Simulation summary

Y4Ir2Cl(0001) (R-3m) by r²SCAN+D4 -> ΔE_ads of nitrogen calculated with this attempt's density functional -1.33 eV